LaYCu2O2S2 (P4mm) by HSE06 → high-frequency dielectric constant ε_∞ 5.98, index of refraction 2.45, Δn 0.181, below-bandgap Fresnel reflectance 0.176, α_el 19.1 Å³ per formula unit
C₁₂H₁₂DyNaO₁₂ (C222₁) by HSE06 → high-frequency dielectric constant ε_∞ 2.53, index of refraction 1.59, Δn 0.180, below-bandgap Fresnel reflectance 0.052, α_el 30.6 Å³ per formula unit